{"formula": "monoclinic zirconia", "case": "Cl-Ga pair (Cl(O)–Ga(Zr)), charge +1, spin 1/2, on the O site with 3 Zr at a mean 2.09 Å, about C1 symmetry, nucleus: Zr with 7 O at 2.06 to 2.37 Å, 2.11 Å from the atom with the most spin", "xc": "DD-PBE0 on HSE06 geometries", "remark": "this charge is never the stable one; the isotropic part is numerically unsure by about 3 MHz; the isotropic part lacks core polarization", "isotropic ⁹¹Zr hyperfine coupling a [MHz]": 9.46}